Crystal	Symmetry	Case	Method	Remark	Result
V3 W5	Im3̄m	uniaxial strain ε = -2.4% along [111]	GGA-PBEsol	doubtful	energy relative to the unstrained cell 8.815 meV/atom
Hg2Zn2SeTe3	P3m1	-	GGA-PBEsol	-	calculated band gap 0.00 eV
LaIrSbO6	P312	-4.5% biaxial strain in the (0001) plane	SCAN	-	density of states within about 0.2 eV of the Fermi level 0.473 states/eV per atom; spin polarisation near the Fermi level -97.99 %; largest spin moment on one atom 0.648 μB
F1 P1 S3	Pc	+1.2% biaxial strain parallel to (100)	HSE06+D3	-	lattice constant a 5.963 Å; lattice constant b 6.598 Å; lattice constant c 7.183 Å; density 1.992 g/cm³; mean distance to the nearest neighbour 1.816 Å; shortest distance from S to its first shell of neighbours 1.888 Å
Al1 Nb1 Ru2	P4/mmm	-0.5% biaxial strain parallel to (100)	MACE-MPA-0 (machine-learned potential)	-	energy relative to the unstrained cell 1.095 meV/atom; mean in-plane stress, positive in tension -2.349 GPa
ordered AlCl₀.₅Br₂.₅	Pm	-	HSE06+D3	-	mean distance from the Al site to its 3 nearest neighbours 2.200 Å
Al5 Co1 Nb1 Ru5	I4̄m2	-	GGA-PBEsol	-	density of states within about 0.4 eV of the Fermi level 0.594 states/eV per atom; shear modulus (Hill average) 113.6 GPa; Young's modulus (Hill average) 291.1 GPa; elastic constant C11 378.2 GPa; elastic constant C12 128.8 GPa; elastic constant C13 153.7 GPa
Pb3 S4 Se1 Zn2	R3m	-	MACE-MPA-0+D3(BJ) (machine-learned potential)	-	volume 22.7 Å³/atom
C6H14O5	C2	at 3 GPa	r²SCAN+D3(BJ)	doubtful	hole mass (harmonic mean over directions) 1.967 m_e
Al6 Ga2 Ir1	P6̄2m	-	MACE-MPA-0 (machine-learned potential)	-	shear modulus (Hill average) 24.28 GPa; Young's modulus (Hill average) 67.11 GPa; elastic constant C11 139.5 GPa; elastic constant C12 82.79 GPa; elastic constant C13 79.63 GPa; elastic constant C33 103.5 GPa
Al2 Ga1 Mn1	I4/mmm	-	GGA-PBEsol	-	formation energy -0.17 eV/atom
Co1 Mn1 Ni2	I4/mmm	-	GGA-PBEsol	without LO-TO splitting	highest zone-center phonon 300 cm-1
BAl2P2As	P3m1	-	r²SCAN	-	electron effective mass 0.17 m_e
ordered Li₃As₀.₅Sb₀.₅	P6̄m2	-	DFT-LDA	-	elastic Debye temperature 401.7 K
silver indium diselenide (AgInSe₂)	P4₂/m	uniaxial [100] strain of +1%, laterally clamped	LAK	-	hole mass (harmonic mean over directions) 1.133 m_e
palmierite-type strontium orthovanadate	-	-1.5% biaxial strain parallel to (0001)	GGA-PBEsol	doubtful	hole mass (harmonic mean over directions) 1.890 m_e